{"formula": "SiF₄/Mo(321)", "xc": "r²SCAN+rVV10//rev-vdW-DF2", "remark": "the same calculation in rev-vdW-DF2 missed its lab check on binding energies", "harmonic ΔG_ads at 200 °C, 10 Pa [eV]": 0.64, "harmonic ΔG_ads at 300 °C, 10 Pa [eV]": 0.85, "harmonic ΔG_ads at 400 °C, 10 Pa [eV]": 1.05}
{"formula": "HN(CH3)2 adsorbed on Rh(111)", "xc": "optB88-vdW//rev-vdW-DF2", "remark": "the same calculation in rev-vdW-DF2 missed its lab check on binding energies", "harmonic ΔG_ads at 200 °C, 10 Pa [eV]": -0.14, "harmonic ΔG_ads at 300 °C, 10 Pa [eV]": 0.11, "harmonic ΔG_ads at 400 °C, 10 Pa [eV]": 0.37}
{"formula": "C₆H₆ adsorbed on the Si-terminated (101̄1) surface of hexagonal MoSi₂", "xc": "r²SCAN+rVV10//rev-vdW-DF2", "remark": "the same calculation in rev-vdW-DF2 missed its lab check on binding energies", "harmonic ΔG_ads at 200 °C, 10 Pa [eV]": 0.58, "harmonic ΔG_ads at 300 °C, 10 Pa [eV]": 0.79, "harmonic ΔG_ads at 400 °C, 10 Pa [eV]": 1.00}
{"formula": "Hacac adsorbed on Al/Co-terminated CoAl(110)", "case": "Hacac: acetylacetone (enol)", "xc": "r²SCAN+rVV10//rev-vdW-DF2", "remark": "the same calculation in rev-vdW-DF2 missed its lab check on binding energies; the slab's lower magnetic state isn't used", "harmonic ΔG_ads at 200 °C, 10 Pa [eV]": -0.36, "harmonic ΔG_ads at 300 °C, 10 Pa [eV]": -0.04, "harmonic ΔG_ads at 400 °C, 10 Pa [eV]": 0.27}
{"formula": "N₂ adspecies on the Si termination of C54 TiSi₂(111)", "xc": "rev-vdW-DF2", "remark": "this method missed its lab check on binding energies", "harmonic ΔG_ads at 200 °C, 10 Pa [eV]": 0.76, "harmonic ΔG_ads at 300 °C, 10 Pa [eV]": 0.98, "harmonic ΔG_ads at 400 °C, 10 Pa [eV]": 1.20}
{"formula": "RuO₄/Ru(101̄1)", "xc": "r²SCAN+rVV10//rev-vdW-DF2", "remark": "the same calculation in rev-vdW-DF2 missed its lab check on binding energies; some starts fell apart, so it may be short-lived", "harmonic ΔG_ads at 200 °C, 10 Pa [eV]": -5.75, "harmonic ΔG_ads at 300 °C, 10 Pa [eV]": -5.50, "harmonic ΔG_ads at 400 °C, 10 Pa [eV]": -5.24}
{"formula": "Pt(CH₃)₂(CO)₂ adsorbed on Si-terminated PtSi(011) (axes b < a < c)", "xc": "optB88-vdW//rev-vdW-DF2", "remark": "the same calculation in rev-vdW-DF2 missed its lab check on binding energies", "harmonic ΔG_ads at 200 °C, 10 Pa [eV]": -0.05, "harmonic ΔG_ads at 300 °C, 10 Pa [eV]": 0.23, "harmonic ΔG_ads at 400 °C, 10 Pa [eV]": 0.50}
{"formula": "Co/Si-terminated CoSi₂(110) with adsorbed PH₃", "xc": "r²SCAN+rVV10//rev-vdW-DF2", "remark": "the same calculation in rev-vdW-DF2 missed its lab check on binding energies", "harmonic ΔG_ads at 200 °C, 10 Pa [eV]": -0.34, "harmonic ΔG_ads at 300 °C, 10 Pa [eV]": -0.11, "harmonic ΔG_ads at 400 °C, 10 Pa [eV]": 0.12}
{"formula": "Ni(tmeda)Cl2 adsorbed on Ni(111)", "case": "tmeda: tetramethylethylenediamine", "xc": "optB88-vdW//rev-vdW-DF2", "remark": "the same calculation in rev-vdW-DF2 missed its lab check on binding energies; some starts fell apart, so it may be short-lived", "harmonic ΔG_ads at 200 °C, 10 Pa [eV]": -1.08, "harmonic ΔG_ads at 300 °C, 10 Pa [eV]": -0.83, "harmonic ΔG_ads at 400 °C, 10 Pa [eV]": -0.57}
{"formula": "OCHNCO adsorbed on Cu(111)", "xc": "rev-vdW-DF2", "remark": "this method missed its lab check on binding energies", "harmonic ΔG_ads at 200 °C, 10 Pa [eV]": 0.49, "harmonic ΔG_ads at 300 °C, 10 Pa [eV]": 0.76, "harmonic ΔG_ads at 400 °C, 10 Pa [eV]": 1.04}
{"formula": "SiClI₃ adsorbed on Ni-terminated δ-Ni₂Si(100) (axes b < a < c)", "xc": "rev-vdW-DF2", "remark": "this method missed its lab check on binding energies; some starts fell apart, so it may be short-lived", "harmonic ΔG_ads at 200 °C, 10 Pa [eV]": -0.52, "harmonic ΔG_ads at 300 °C, 10 Pa [eV]": -0.25, "harmonic ΔG_ads at 400 °C, 10 Pa [eV]": 0.02}
{"formula": "HCN/Ir(111)", "xc": "rev-vdW-DF2", "remark": "this method missed its lab check on binding energies", "harmonic ΔG_ads at 200 °C, 10 Pa [eV]": -0.17, "harmonic ΔG_ads at 300 °C, 10 Pa [eV]": 0.09, "harmonic ΔG_ads at 400 °C, 10 Pa [eV]": 0.35}
{"formula": "Al(CH₃CH(CH₃)O)Cl₂ adsorbate on a γ-TiAl(110) slab with a terminating Al layer", "xc": "optB88-vdW//rev-vdW-DF2", "remark": "the same calculation in rev-vdW-DF2 missed its lab check on binding energies", "harmonic ΔG_ads at 200 °C, 10 Pa [eV]": -1.24, "harmonic ΔG_ads at 300 °C, 10 Pa [eV]": -0.95, "harmonic ΔG_ads at 400 °C, 10 Pa [eV]": -0.66}
{"formula": "HMe-amd adsorbed on Si-terminated MnP-type RhSi(011) (axes b < a < c)", "case": "HMe-amd: N,N'-dimethylacetamidine", "xc": "RPBE//rev-vdW-DF2", "remark": "the same calculation in rev-vdW-DF2 missed its lab check on binding energies", "harmonic ΔG_ads at 200 °C, 10 Pa [eV]": 0.33, "harmonic ΔG_ads at 300 °C, 10 Pa [eV]": 0.61, "harmonic ΔG_ads at 400 °C, 10 Pa [eV]": 0.88}
{"formula": "MoF4 adsorbed on Si-terminated Mo3Si(110)", "xc": "RPBE//rev-vdW-DF2", "remark": "the same calculation in rev-vdW-DF2 missed its lab check on binding energies; a bond is so stretched that an adsorbate may be little more than its pieces", "harmonic ΔG_ads at 200 °C, 10 Pa [eV]": -0.57, "harmonic ΔG_ads at 300 °C, 10 Pa [eV]": -0.27, "harmonic ΔG_ads at 400 °C, 10 Pa [eV]": 0.03}
{"formula": "AlFI2 adsorbed on Al/Rh-terminated RhAl(110)", "xc": "optB88-vdW//rev-vdW-DF2", "remark": "the same calculation in rev-vdW-DF2 missed its lab check on binding energies; a bond is so stretched that an adsorbate may be little more than its pieces; some starts fell apart, so it may be short-lived", "harmonic ΔG_ads at 200 °C, 10 Pa [eV]": -1.68, "harmonic ΔG_ads at 300 °C, 10 Pa [eV]": -1.42, "harmonic ΔG_ads at 400 °C, 10 Pa [eV]": -1.16}